Simulation summary

Mg2PtSi2 (P4/mbm) / DFT-r2SCAN / interband ε2 (0.5 eV): 45 / interband ε2 (0.75 eV): 15 / interband ε2 (1 eV): 7.5 / interband ε2 (1.25 eV): 5.9 / interband ε2 (1.5 eV): 8.6 / interband ε2 (2 eV): 16